GaP, arsenic-on-gallium substitution (AsGa), charge +2, atom: As with 4 P at 2.35 Å, part of the defect by r2SCAN (remark: metastable, as the same atoms form a lower defect) -> ground-state Bader charge of As 0.25 e
zinc-blende GaAs (F-43m), As on Ga's site next to S on As's site, charge +1, atom: As with 3 As at 2.48 to 2.49 Å and 1 S at 3.05 Å, part of the defect by r2SCAN -> ground-state Bader charge of As 0.17 e, Δq_Bader(As) relative to the pristine bulk 0.84 e